- Ba3Ta4O12 in Im-3m: r²SCAN relative mass increase Δm/m0 for the first Cu uptake step 4.5 %
- Y3Zr2N4 in P-3m1: r²SCAN relative mass increase Δm/m0 for the first Cu uptake step 5.9 %